HSE06 hybrid DFT predicts that rhombohedral Ni$_{3}$Au$_{2}$In$_{2}$(0001) (space group No. 166) (slab thickness = 20.0 Å) has a density of states within about 0.2 eV of the Fermi level of 0.359 states/eV per atom. GGA-PBEsol gives a (110) film of ordered SrMg$_{0.5}$Zn$_{0.5}$ (thickness: approx. 8 Å) (remark: doubtful) a density of states within about 0.2 eV of the Fermi level of 1.150 states/eV per atom. mBEEF predicts that orthorhombic Mg$_{4}$La$_{2}$PtCu(010) (space group No. 38) (slab thickness = 6.5 Å) has a density of states within about 0.2 eV of the Fermi level of 0.653 states/eV per atom. DFT-LDA gives a (010) film of Zr$_{2}$PtGe (~8 Å thick, indexed on the ordered crystal's axes) a density of states within about 0.2 eV of the Fermi level of 0.768 states/eV per atom. optB86b-vdW gives orthorhombic Ti$_{2}$TaSi$_{6}$(001) (space group No. 21) (slab thickness = 6.5 Å) a density of states within about 0.2 eV of the Fermi level of 0.978 states/eV per atom. DFT-LDA gives a (110) film of YScAuAg (thickness: approx. 10 Å) a density of states within about 0.2 eV of the Fermi level of 0.913 states/eV per atom. BEEF-vdW predicts that PdFeOTe (space group P4/nmm) has a density of states within about 0.2 eV of the Fermi level of 0.742 states/eV per atom, a spin polarisation near the Fermi level of -37.22 % and a largest spin moment on one atom of 2.932 μB. r2SCAN+SOC predicts that the (11-20) surface of Sc3Sb2S (space group P-3m1) (7.8 Å film) has a density of states within about 0.2 eV of the Fermi level of 0.437 states/eV per atom. r2SCAN+D3(BJ) predicts that tetragonal Hf$_{4}$IrAu (space group No. 123) has a density of states within about 0.2 eV of the Fermi level of 0.492 states/eV per atom. GGA-PBEsol predicts that orthorhombic Pd$_{4}$Ge (space group No. 65) has a density of states within about 0.2 eV of the Fermi level of 0.454 states/eV per atom, a shear modulus (Hill average) of 55.01 GPa, a Young's modulus (Hill average) of 149.5 GPa, a Poisson's ratio (Hill average) of 0.359, a longitudinal speed of sound in a polycrystal of 4.833 km/s and a transverse speed of sound in a polycrystal of 2.267 km/s. DFT-LDA predicts that tetragonal MgPtIn(100) (space group No. 107) (slab thickness = 8.7 Å) has a density of states within about 0.2 eV of the Fermi level of 0.361 states/eV per atom. GGA-PBEsol gives tetragonal MnFePtNi$_{3}$(110) (space group No. 99) (slab thickness = 7.4 Å) a density of states within about 0.2 eV of the Fermi level of 1.080 states/eV per atom, a spin polarisation near the Fermi level of -36.66 % and a largest spin moment on one atom of 3.884 μB. v2-sregTM gives AlB2-type hafnium diboride (space group No. 191) a density of states within about 0.2 eV of the Fermi level of 0.103 states/eV per atom. BEEF-vdW predicts that a (0001) film of Mg4PdZn2 (about 7 Å thick (on the ordered crystal's own axes), with Li for the outermost Mg) has a density of states within about 0.2 eV of the Fermi level of 0.451 states/eV per atom. rev-vdW-DF2 gives a sheet of monoclinic ordered Hf$_{0.5}$Ti$_{0.5}$SSe (space group No. 6) (2 monolayers) a density of states within about 0.2 eV of the Fermi level of 0.116 states/eV per atom. GGA-PBEsol gives tetragonal MgSc$_{3}$Fe$_{2}$ (space group No. 123) a density of states within about 0.2 eV of the Fermi level of 1.008 states/eV per atom. BEEF-vdW gives orthorhombic Y$_{6}$PdCu$_{5}$(010) (space group No. 65) (slab thickness = 21.8 Å) a density of states within about 0.2 eV of the Fermi level of 0.764 states/eV per atom. r2SCAN meta-GGA gives orthorhombic SrSn$_{5}$(010) (space group No. 71) (slab thickness = 10.4 Å) (remark: doubtful) a density of states within about 0.2 eV of the Fermi level of 0.506 states/eV per atom. DFT-LDA predicts that the (110) surface of HfPdZn2 (space group F-43m) (8.9 Å film) has a density of states within about 0.2 eV of the Fermi level of 0.676 states/eV per atom. HSE06 hybrid DFT gives tetragonal Sn$_{5}$BiSb$_{4}$ (space group No. 139) a density of states within about 0.2 eV of the Fermi level of 0.486 states/eV per atom. GGA-PBEsol gives monoclinic Pd$_{2}$Au$_{6}$Al(100) (space group No. 12) (slab thickness = 7.0 Å) a density of states within about 0.2 eV of the Fermi level of 0.335 states/eV per atom. HSE06 hybrid DFT gives rhombohedral BaNiCu$_{2}$(11$\bar{2}$0) (space group No. 160) (slab thickness = 8.3 Å) a density of states within about 0.2 eV of the Fermi level of 0.371 states/eV per atom. GGA-PBEsol predicts that the (100) surface of UBi2 (space group P4/nmm) (8.8 Å film) (remark: not the ground state) has a density of states within about 0.2 eV of the Fermi level of 2.679 states/eV per atom, a spin polarisation near the Fermi level of 76.49 % and a largest spin moment on one atom of 2.272 μB. HSE06 hybrid DFT predicts that a (11-20) film of Ni$_{2}$Ga$_{2}$Al (thickness: approx. 8 Å, indexing: ordered cell, substitution: Si for outermost Al) has a density of states within about 0.2 eV of the Fermi level of 0.330 states/eV per atom.